compound	symmetry	functional	remark	energy of mixing from PtS and PdS in the P42/mmc structure [meV/atom]
PtPd$_{3}$S$_{4}$	Fmmm, no. 69	TM	-	-0.921
Pt$_{3}$PdS$_{4}$	Fmmm, no. 69	WC	doubtful: it includes the strain energy of another functional's geometry	-0.472
PtPdS$_{2}$	I4$_{1}$22, no. 98	TM	-	-1.347